DFT results

According to DFT-HSE06, PtCu (001) (space group I4_1/amd) (thickness t = 3.8 Å) has an E_vac − E_F of 5.20 eV.

At the r2SCAN+D3(BJ)-ATM level, V4InAlC2 (11-20) (space group P-6m2) (thickness t = 4.4 Å) shows a surface energy σ of 2.67 J/m².

According to DFT-PBEsol, Pb3SSe2 (010) (space group C2/c) (thickness t = 19.2 Å) has a VBM depth below vacuum of 4.36 eV.

At the DFT-r2SCAN level, neutral antisite Au on the Cu sublattice (next to 12 Cu) in AuCu7 (space group Fm-3m) (32-atom cell, Cu-rich growth conditions) shows a defect formation energy of -0.44 eV.

At the PET-OMat-S (machine-learned potential) level, the neutral Al vacancy (site 1 of 5) in Mo2CoAl9 (space group P1) (supercell size: 36 atoms, reference: pure elements) shows a defect formation energy of 1.12 eV.

According to DFT (LDA), RbBeCl3 (010) (space group Cmc2_1) (thickness t = 6.9 Å) has a CBM depth below vacuum of 1.88 eV.

At the MACE-MPA-0 (machine-learned potential) level, Sc2TiRh3 (101) (space group P4/mmm) (thickness t = 11.9 Å) shows a surface energy σ of 1.84 J/m².

At the DFT-r2SCAN level, a Co dopant on a Cu site (site 1 of 2) in Ba2YCu4O8 (space group Cmmm) (x_Co = 25%) (remark: doubtful) shows a total magnetization of the cell of 1.907 Bohr magnetons and a highest spin moment of any atom of 1.723 Bohr magnetons.

According to SOGGA, BaZrPd2Sb2 (space group P-3m1) has a calculated energy band gap of 0.00 eV.

At the DFT-r2SCAN level, the neutral Zr vacancy in Zr2ZnGa3 (space group R-3m) (supercell of 24 atoms) shows an average outward displacement of the defect's nearest neighbors of 0.002 Å and a maximum atomic displacement in the host lattice of 0.168 Å.

According to DFT-HSE06, the neutral Ti vacancy (next to 6 C) in TiMoCN (space group P-3m1) (supercell of 32 atoms) has an average DOS within approximately ±0.4 eV of the Fermi level of 0.209 states/eV per atom.

At the DFT-PBEsol level, Ta substituting for Ti in TiMn3Ir2Al2 (space group P-4m2) (1 in 4) (remark: doubtful) shows an average DOS within approximately ±0.4 eV of the Fermi level of 0.552 states/eV per atom, a near-E_F spin polarization of 71.68 %, a total magnetization of the cell of 5.157 Bohr magnetons and a highest spin moment of any atom of 2.728 Bohr magnetons.